PET-OMat-S (machine-learned potential) gives C2 N3 Ti5 (space group C2/m, #12) (+0.5% biaxial strain in the (001) plane) a ΔE vs. the undeformed cell of 0.833 meV atom⁻¹ and an average in-plane stress (tensile positive) of 2.695 GPa. DFT (PBE) predicts that ordered Sn0.25Ge0.75 (space group I-42d, #122) has a volume per atom of 27 Å³/atom. PET-MAD-S 1.6 (machine-learned potential) gives Ge1 Nb3 Si3 Ta1 (space group Pm, #6) (-1.2% uniaxial strain along [001]) (remark: doubtful: it relaxed to a cell whose proportions differ from the given one's by over 8%) a ΔE vs. the undeformed cell of 1.219 meV atom⁻¹ and a uniaxial tensile stress (negative in compression) of -1.678 GPa. DFT (PBEsol) gives Ag3 Cu1 Ni2 Sn2 (space group P-4m2, #115) (-0.8% biaxial strain in the (001) plane) a DOS near EF (about ±0.2 eV) of 0.443 states/eV per atom, a ΔE vs. the undeformed cell of 0.525 meV atom⁻¹ and an average in-plane stress (tensile positive) of -0.751 GPa. DFT (r2SCAN) gives Fe1 H2 Mn1 O4 (space group Pmc2_1, #26) (-0.5% uniaxial strain along [010]) a volume per atom of 8 Å³/atom. DFT (PBE) gives S4 Se4 Sn1 Zn7 (space group Cmmm, #65) (remark: doubtful: it includes the strain energy of another functional's geometry) a ΔHf of -0.4 eV atom⁻¹. rSCAN gives magnesium phosphide (space group Pn-3m, #224) (remark: doubtful: it includes the strain energy of another functional's geometry) a ΔHf of -0.6 eV atom⁻¹. Measurements on Mg3P2 (Ia-3) find a formation enthalpy of -464.6 kJ/mol (298 K, relative to white phosphorus). DFT (PBEsol) gives Al1 Ga5 N6 (space group Cm, #8) a minimum first-shell coordination distance d_min of Al of 1.898 angstrom and a longest Al–X distance (X = first-shell neighbor) of 1.905 angstrom. DFT (PBEsol) predicts that RuNbO4 (space group Cmmm) has a magnetic moment per atom of 0.2 μ_B/atom. PET-MAD-S 1.6 (machine-learned potential) predicts that ordered GeS0.5Se0.5 (space group R-3m, #166) has a min. optical phonon freq. at Γ (imag. as negative) of -134.2 cm^-1. SCAN gives C1 Si1 Ta1 W1 (space group C2/m, #12) (-1.2% biaxial strain in the (001) plane) a volume per atom of 13 Å³/atom. LDA+SOC predicts that As2 B3 Ga1 N2 (space group Pmm2, #25) (remark: doubtful: it includes the strain energy of another functional's geometry) has a ΔHf of 0.1 eV atom⁻¹. revTPSS predicts that Hf1 O8 Si1 Ti2 (space group Pmm2, #25) has an electron band mass of 0.79 m_e. DFT (PBEsol) predicts that Pt1 Re1 S2 Te2 (space group Imm2, #44) has a volume per atom of 23 Å³/atom. DFT (PBE) predicts that P17 V6 Y6 (space group Fmm2, #42) has an a-axis lattice constant of 13.37 angstrom, a lattice parameter b of 14.86 angstrom and a lattice parameter c of 10.94 angstrom. DFT (r2SCAN) gives Hf1 O8 V3 (space group Pm, #6) a volume per atom of 16 Å³/atom.